DFT results

Zn$_2$CdHgS$_3$Se in Pm, no. 6
functional: GGA-PBEsol
E$_{form}$: -0.6 eV per atom

B$_5$N$_4$As in I$\bar{4}$, no. 82
functional: RPA@r2SCAN
E$_{form}$: -0.6 eV per atom

GeSiC in Imm2, no. 44
functional: r2SCAN+D3(BJ)
E$_{form}$: 0.4 eV per atom

NbWGeC3 in P3m1
functional: GGA-PBEsol
E$_{form}$: 0.4 eV per atom

HfZrCN in P4/mmm
functional: r²SCAN
E$_{form}$: -1.6 eV per atom

Pt$_3$S$_4$TeSe in Cm, no. 8
functional: HSE06+D3(BJ)
remark: doubtful: it relaxed to a cell whose proportions differ from the given one's by over 8%
E$_{form}$: -0.5 eV per atom

Sr$_2$AuCoSi$_2$ in P$\bar{4}$m2, no. 115
functional: r²SCAN
remark: not the ground state
E$_{form}$: -0.4 eV per atom

Hf$_2$Zr$_2$SeS$_4$Te$_3$ in Pm, no. 6
functional: optPBE-vdW
E$_{form}$: -1.4 eV per atom

ZrMoS$_4$ in Pmmn, no. 59
functional: HSE06+D3(BJ)
E$_{form}$: -1.2 eV per atom

NiRhAl$_2$ in P3m1, no. 156
functional: optB88-vdW
E$_{form}$: -0.3 eV per atom

Li$_2$ThGeS$_4$ in P2/m, no. 10
functional: PET-MAD-S 1.6 (machine-learned potential)
E$_{form}$: -1.5 eV per atom

Li$_2$InYSe$_4$ in P2/m, no. 10
functional: PET-MAD-S 1.6 (machine-learned potential)
E$_{form}$: -1.5 eV per atom

Ru5PdSi4 in P4/mmm
functional: MS2
remark: doubtful: it includes the strain energy of another functional's geometry
E$_{form}$: -0.4 eV per atom

ordered InAs$_{0.8}$Sb$_{0.2}$ in R3m, no. 160
functional: GGA-PBEsol
E$_{form}$: -0.2 eV per atom

Rh$_2$AuGe in P4/mmm, no. 123
functional: LDA
remark: doubtful: it includes the strain energy of another functional's geometry
E$_{form}$: -0.1 eV per atom

magnesium tungstate in Cmcm, no. 63
functional: r²SCAN
E$_{form}$: -2.6 eV per atom
lab value: MgWO4 (P2/c): formation enthalpy = -345.2 kcal/mol (298 K)